According to HSE, a neutral U-site vacancy in U₂PtC₂ [I4/mmm, #139] (25 atoms/cell) has a density of states within about 0.4 eV of the Fermi level of 0.311 states/eV per atom, a spin polarisation near the Fermi level of 14.64 %, a net spin moment of the cell of 10.9 μB and a largest spin moment on one atom of 1.391 μB. According to r²SCAN+D3(BJ), a neutral In-site vacancy (site 3 of 4) in In₂TeSe [P3m1, #156] (32-atom simulation cell, with respect to the elemental phases) has a formation energy of 2.3 eV.